Simulation summary

Task: estimate the harmonic transition-state theory on r2SCAN+rVV10//rev-vdW-DF2 result for SiI3N(CH3)2(a) → N(CH3)2(a) + SiI3(a) at the Si-terminated MoSi2(112) surface, tetragonal polymorph (remark: the same calculation in rev-vdW-DF2 missed its lab check on barriers; only an estimate, as no saddle converged; further bonds break past the saddle).
Answer: log10 of the forward rate constant in s⁻¹ (200 °C) 5.2, log10 of the forward rate constant in s⁻¹ (300 °C) 6.8, log10 of the forward rate constant in s⁻¹ (400 °C) 7.8, log10 of the backward rate constant in s⁻¹ (300 °C, per site at unit coverages) -5.4 and log10 of the reaction probability per collision from the gas (300 °C) -2.4

Task: estimate the RPBE result for H at the coincidence interface of Cu(111) with N-terminated WC-type TaN(0001) (one solute atom per 0.66 nm², matched at 4:3 surface cells, rotated by 30°, TaN strained by -0.6% and -0.6%) (remark: the same calculation in r2SCAN missed its lab check; an idealized interface, with no sites tried inside the TaN; the fracture surfaces are metastable).
Answer: Rice-Wang change in the work of separation per solute atom (negative if embrittling) (solute on the Cu fracture surface) -0.67 eV

Q: What does optB88-vdW//rev-vdW-DF2 give for the reaction of adsorbed acac with adsorbed O to give adsorbed CH3C(O)CC(CH3)O and OH on Ir(211) (acac: acetylacetonate) (remark: not checked against measurements)?
A: The reaction energy (each species adsorbed separately) is -0.11 eV.

Q: What does TASK give for an O vacancy with added 2 H near the interface of amorphous HfO2 on monolayer WSe2 (2.0 Å deep in a-HfO2, measured from interface 1) (remark: one site in one model; the same calculation in HSE06 missed its lab check)?
A: The transition level above valence band of monolayer WSe2 (+2/0) is 1.06 eV.

Task: estimate the r2SCAN on HSE06 geometries result for a native oxygen interstitial adjacent to hydrogen in an interstitial position in ordered Hf0.5Zr0.5O2 (Pc) (polar orthorhombic phase, Hf and Zr in alternate (001) planes, charge 0, spin 1/2, about C1 symmetry, nucleus: Hf with 7 O at 2.02 to 2.25 Å, 2.08 Å from the atom with the most spin) (remark: this charge is never the stable one; the isotropic part lacks core polarization).
Answer: isotropic ¹⁷⁷Hf hyperfine coupling a -21.9 MHz and axial ¹⁷⁷Hf hyperfine coupling b (A∥ = a + 2b) -0.56 MHz

Q: What does transition-state theory on rev-vdW-DF2//r2SCAN+rVV10 give for the reaction NH2* + EtSH → SEt* + NH3 (EtSH = ethanethiol) on a-Si3N4 with 4.3 NH2/nm² and 4.3 NH/nm² (1.16 nm² periodic slab, gas held at 10 Pa) (remark: this method missed its lab check on sticking probabilities; its edge-sharing tetrahedra may be unusually reactive; one patch of a glass that a learned potential made; the slab has a lower form)?
A: The log10 of the net rate per site in s⁻¹, ignoring competing reactions (150 °C) is -6.8, the log10 of the net rate per site in s⁻¹, ignoring competing reactions (250 °C) is -5.6, the log10 of the net rate per site in s⁻¹, ignoring competing reactions (350 °C) is -4.8 and the log10 of the net rate per site in s⁻¹, ignoring competing reactions (450 °C) is -4.2.

Task: estimate the RPBE on rescaled r2SCAN geometries result for the V_Rh–O complex in RhAl (rhodium aluminide) (Pm-3m) (remark: not checked against measurements).
Answer: log10 of the vacancies per host atom needed to trap half of the O (100 °C) -29.6, log10 of the vacancies per host atom needed to trap half of the O (400 °C) -16.7 and log10 of the vacancies per host atom needed to trap half of the O (800 °C) -10.7

Task: estimate the HSE06 on r2SCAN geometries result for an O atom (neighbours Zn at 1.88 Å (which has 3 O), Zn at 1.95 Å (4 O), Zn at 1.97 Å (4 O); 2.62 Å from the defect) at interstitial H (charge 0; as H on metal; nearest metals Zn at 1.7 Å, Zn at 1.7 Å, Zn at 2.4 Å, Zn at 2.5 Å and Zn at 2.9 Å) in amorphous indium-zinc oxide (1:5 In:Zn) (remark: a learned potential made the glass; the structure isn't a minimum in HSE06; this form is never the stable one in HSE06).
Answer: isotropic ¹⁷O hyperfine coupling -12.0 MHz, principal ¹⁷O hyperfine value (smallest in size) 2.8 MHz, principal ¹⁷O hyperfine value (middle in size) 3.2 MHz and principal ¹⁷O hyperfine value (largest in size) -41.9 MHz

Task: estimate the transition-state theory with Eckart tunneling on ωB97M-V//ωB97X-D3(BJ) result for the gas-phase reaction Hf(N(CH3)2)3Cp + cyclo[OSiH2OSiH2] → Hf(OSiH2OSiH2N(CH3)2)(N(CH3)2)2Cp (second reactant: a molecular model of a siloxane ring of two Si; surface modeled: silica) (remark: not checked against measurements; in ωB97M-V at 300 °C it's limited by collisions, so only an upper bound; overstated, as the saddle lies below the reactants).
Answer: log10 of the rate constant in cm³ molecule⁻¹ s⁻¹ (100 °C, high-pressure limit) -9.6, log10 of the rate constant in cm³ molecule⁻¹ s⁻¹ (200 °C, high-pressure limit) -9.5, log10 of the rate constant in cm³ molecule⁻¹ s⁻¹ (300 °C, high-pressure limit) -9.5 and log10 of the rate constant in cm³ molecule⁻¹ s⁻¹ (400 °C, high-pressure limit) -9.5

Q: What does r2SCAN give for oxygen in an interstitial position adjacent to a native carbon interstitial in 4H-carborundum (P63mc) (4H polytype, charge +1, Cs symmetry, local vibrational mode: the highest of 4, mainly a stretch of C-C)?
A: The share of the mode's kinetic energy (on the defect's C) is 0.70, the share of the mode's kinetic energy (on a C 1.43 Å from the defect's C) is 0.23, the share of the mode's kinetic energy (on a Si 1.72 Å from the defect's C) is 0.02, the share of the mode's kinetic energy (on the defect's O) is 0.02 and the angle of the motion from the c axis (for the defect's C) is 7 degrees.

Task: estimate the transition-state theory with Eckart tunneling on r2SCAN-D4//ωB97X-D3(BJ) result for the gas-phase oxidative insertion of Rh(Me-amd)(CO) into H2O to form RhH(Me-amd)(OH)(CO) (Me-amd: N,N'-dimethylacetamidinate) (remark: the same calculation in ωB97M-V missed its lab check on rates; may be far slower at low pressure).
Answer: log10 of the rate constant in cm³ molecule⁻¹ s⁻¹ (100 °C, high-pressure limit) -11.9, log10 of the rate constant in cm³ molecule⁻¹ s⁻¹ (200 °C, high-pressure limit) -12.2, log10 of the rate constant in cm³ molecule⁻¹ s⁻¹ (300 °C, high-pressure limit) -12.5 and log10 of the rate constant in cm³ molecule⁻¹ s⁻¹ (400 °C, high-pressure limit) -12.6

Q: What does optB88-vdW//rev-vdW-DF2 give for the CHCHCCHCO adsorbate on Cu(111) (remark: the same calculation in rev-vdW-DF2 missed its lab check)?
A: The formation energy (against CH4(g), H2O(g) and H2(g)) is 7.94 eV.

Q: What does transition-state theory on r2SCAN+rVV10 give for the reaction O-[C3H9Si]* + ZnEt2 → O-ZnEt* + [C3H9Si]Et (ZnEt2 = diethylzinc) at a full inhibitor layer of (dimethylamino)trimethylsilane (bound by SiMe3(NMe2) + H* → SiC3H9* + C2H7N; 2.8 per nm²) on non-crystalline SiO2 with 4.1 surface OH groups per square nanometer (1.45 nm² periodic slab, gas held at 10 Pa) (remark: not checked against measurements; one patch of a glass that a learned potential made; the slab has a lower form; with estimated vibrations)?
A: The log10 of the net rate per site in s⁻¹, ignoring competing reactions (150 °C) is -18.9, the log10 of the net rate per site in s⁻¹, ignoring competing reactions (250 °C) is -15.6 and the log10 of the net rate per site in s⁻¹, ignoring competing reactions (350 °C) is -13.3.

Q: What does DD-PBE0 on r2SCAN+rVV10 geometries give for perovskite CaHfO3 ((001) film at +2% biaxial strain, space group P21/m) (remark: not checked against measurements)?
A: The calculated band gap is 6.62 eV.

Task: estimate the r2SCAN result for an O atom (bonded to 3 In and 1 Ga; 3.65 Å from the defect) at an O vacancy holding one H (charge +1; as H on metal; the missing O was bonded to 2 In and 1 Ga; nearest metals In at 2.1 Å, In at 2.1 Å, Ga at 2.8 Å, Zn at 3.7 Å and Ga at 3.9 Å) in amorphous 2:1:1 indium-gallium-zinc oxide (remark: not checked against measurements; a learned potential made the glass; includes a lasting rearrangement of the glass; without the cell's charged background, about 0.2 eV higher per unit of positive charge; with the core hole its sign may differ).
Answer: initial-state O 1s binding-energy shift (relative to its element's mean in the defect-free film) -0.21 eV and initial-state O 1s binding-energy shift (relative to the same atom without the defect) 0.14 eV

Q: What does LAK on r2SCAN geometries give for an O atom (bonded to 1 In, 1 Ga and 1 Zn; 3.79 Å from the defect) at interstitial H (charge -1; as H on metal; nearest metals In at 1.8 Å, In at 1.9 Å, Zn at 2.8 Å, Zn at 3.0 Å and Zn at 3.3 Å) in reduced-density amorphous InGaZnO4 (ρ = 5.24 g cm⁻³) (remark: such values missed their lab check; a learned potential made the glass; usually not the lowest form at this charge; includes a lasting rearrangement of the glass; the sign means little, as η is near 1)?
A: The quadrupole coupling C_Q of ¹⁷O is -4.33 MHz.

Q: What does PBE0-D3(BJ)//ωB97X-D3(BJ) give for the gas-phase dissociative electron attachment e⁻ + Ge(OMe) → Ge + OCH3⁻ (remark: not checked against measurements; an atom's spin-orbit lowering may be too small)?
A: The thermochemical threshold energy at 0 K is 2.17 eV.

Q: What does transition-state theory on rev-vdW-DF2//r2SCAN+rVV10 give for the reaction Ru(tmm)(CO)3 → C7H5O3Ru* + H* (by C-H scission; Ru(tmm)(CO)3 = tricarbonyl(trimethylenemethane)ruthenium) at a full inhibitor layer of CF3COOH (bound by CF3COOH → C2O2F3* + ½ H2; 6.3 per nm²) on bare Ru(0001) (1.57 nm² cell, gas at 10 Pa) (remark: not checked against measurements; a surface atom is drawn up, over an unknown barrier; from a constrained structure, not a true saddle; the inhibitors move aside, over an unknown barrier; with estimated vibrations)?
A: The log10 of the rate constant of the reaction from the adsorbed state in s⁻¹ (250 °C) is -57.2.

Q: What does CCSD(T)//ωB97X-D3(BJ) give for the CO⁺ + Cr(CO)2 + 2e⁻ fragmentation channel of gas-phase Cr(CO)3 under electron impact (remark: not checked against measurements; a ground state's spin is unsure)?
A: The thermochemical threshold energy at 0 K is 15.36 eV.

Task: estimate the rev-vdW-DF2 on r2SCAN+rVV10 geometries result for one Kr atom in phosphosilicate glass (PSG) with P:Si = 1:8 (Si32P4O74 model) (closest guest–host pair Kr···O at 2.78 Å, in one cell's bottleneck, bounded by a ring of 9 Si, 1 P and 10 O and centred 2.29 Å from the nearest atom of the glass without the guest) (remark: not checked against measurements; the glass is a bond-switching model).
Answer: barrier to permeation (highest point of the easiest path through the glass, relative to the free gas) 1.68 eV and barrier to diffusion (highest point of the easiest path through the glass, relative to the lowest site) 1.56 eV

Task: estimate the r2SCAN result for oxygen in an interstitial position in Zr2Si (dizirconium silicide) (I4/mcm).
Answer: relaxation volume (192-site supercell) 8.8 Å³ and distance from the defect atom to the nearest Zr atom 2.07 Å

Q: What does DD-RSH-CAM give for cobalt in an interstitial position in GaN (gallium(III) nitride) (remark: a lower state may be missing; this method missed its lab check on levels)?
A: The emission width at 300 K (hole capture at charge +1) is 0.55 eV.

Q: What does CCSD(T)//ωB97X-D3(BJ) give for the homogeneous gas reaction in which Al(CH3)2Cl and SiH2Cl2 swap ligands to yield AlH(CH3)Cl and SiHCl2CH3 (remark: not checked against measurements)?
A: The activation enthalpy at 298 K (from separated reactants, singlet path) is 82.8 kJ/mol.

Task: estimate the r2SCAN + Boltzmann transport with a constant mean free path result for NaTl-type LiCd (Fd-3m) (r2SCAN structure) (remark: this method missed its lab check).
Answer: apparent carrier density from the size of the mean Hall coefficient at 295 K 9.45 ×10²² cm⁻³ and Hall mobility at 295 K per nm of mean free path 0.652 cm²/(V s)

Q: What does r2SCAN give for Sb_Si at the (001) stacking fault in TiSi2 (titanium disilicide) (Fddd) (shift vector 1/4[110], axes chosen so that b is shortest, a intermediate and c longest) (remark: not checked against measurements)?
A: The segregation energy (on the site nearest the fault plane, negative if bound) is -0.155 eV.

Task: estimate the rev-vdW-DF2//r2SCAN+rVV10 result for the reaction [C6H6N]* + MoCl5 → Cl* + [C6H6N]MoCl4* at a full inhibitor layer of aniline (bound by aniline + OH* → C6H6N* + H2O; 3.9 per nm²) on non-crystalline Ta2O5 with 4.7 surface OH groups per square nanometer (1.27 nm² surface unit cell) (remark: not checked against measurements; in the adsorbed product the ligand only bridges to the surface; one patch of a glass that a learned potential made; the slab has a lower form).
Answer: reaction energy (from the separated reactants to the adsorbed products) -0.21 eV

Q: What does r2SCAN give for WSi2 (I4/mmm) (C11b structure, in uniaxial strain normal to (001), lateral lattice held) (remark: past the first instability in r2SCAN)?
A: The lowest phonon frequency (over a small supercell's wavevectors without the translations, negative if imaginary, at 12% tensile strain) is -1.78 THz.

Task: estimate the r2SCAN result for an O atom (neighbours Ga at 1.79 Å (which has 4 O), Zn at 1.93 Å (3 O), Zn at 1.96 Å (4 O); 3.35 Å from the defect) at an O vacancy (charge +1; the missing O was bonded to 4 Zn; nearest metals Zn at 1.9 Å, Zn at 1.9 Å, Zn at 2.1 Å, Zn at 2.8 Å and Ga at 3.3 Å) in amorphous gallium-zinc oxide (1:1 Ga:Zn) (remark: not checked against measurements; a learned potential made the glass; this form is never the stable one in HSE06).
Answer: isotropic ¹⁷O hyperfine coupling -43.1 MHz, principal ¹⁷O hyperfine value (smallest in size) -32.9 MHz, principal ¹⁷O hyperfine value (middle in size) -33.2 MHz and principal ¹⁷O hyperfine value (largest in size) -63.3 MHz

Task: estimate the LDA result for TiO2 (anatase, 8 f.u. cell, 3 Hf in place of Ti) (space group P2, single quasi-random configuration, relaxed stress-free cell, referred to ideal anatase axes with a ≤ b) (remark: not checked against measurements; includes local shifts around the defects).
Answer: mean polar displacement of Ti along a 0.003 Å, mean polar displacement of Ti along b 0.003 Å, mean polar displacement of Ti along c 0.000 Å and ionic polarization from formal charges 0.4 μC/cm²

Q: What does PBE0-D3(BJ) give for gaseous Sc(NiPr2)3?
A: The Sc-N distance (centre to ligand) is 2.032 Å, the intrinsic atomic orbital charge on the central Sc is 1.27 e and the Bader charge on the central Sc is 1.98 e.

Q: What does r2SCAN-D4//ωB97X-D3(BJ) give for the gas-phase dissociative ionization e⁻ + PtBr4 → PtBr3 + Br⁺ + 2 e⁻ (remark: not checked against measurements; a ground state's spin is unsure)?
A: The thermochemical threshold energy at 0 K is 13.73 eV.

Q: What does optB88-vdW//rev-vdW-DF2 give for N(CH3)2 overlayer on δ-Ni2Si(100) with Ni termination (Miller indices for b < a < c) (1.05 nm² surface supercell) (remark: not checked against measurements; a forced packing, past saturation)?
A: The mean formation energy per adsorbate (6.7 per nm², against CH4(g), NH3(g) and H2(g)) is 2.05 eV.